Simulation summary

When MgMoF6 in P-31c (+1.6% biaxial strain in the (0001) plane) is calculated with HSE12s, the net magnetic moment μ is 0.25 Bohr magnetons per atom.
When VAu3 in Pm-3m (on the lattice of VRh3) is calculated with OFR2, the net magnetic moment μ is 0.87 Bohr magnetons per atom.
When SmNiRuGe2 in I-4m2 (at 3 GPa) is calculated with HSE06, the net magnetic moment μ is 1.19 Bohr magnetons per atom.
When La2Ni3MnSi4 in P-4m2 is calculated with HSE06, the net magnetic moment μ is 0.39 Bohr magnetons per atom.
We ran LDA on CoNi4Cu3 in Cmmm and found that its net magnetic moment μ is 0.42 Bohr magnetons per atom.
We ran SCAN on Mo2IrCo5 in Amm2 (+1.5% shear strain between [010] and [100]) and found that its net magnetic moment μ is 0.49 Bohr magnetons per atom.
We ran rev-vdW-DF2 on Zr2VS4Se2 in Cm and found that its net magnetic moment μ is 0.11 Bohr magnetons per atom.
We ran r²SCAN+rVV10 on MnI3 in P63/mcm (spins parallel) and found that its net magnetic moment μ is 1.00 Bohr magnetons per atom.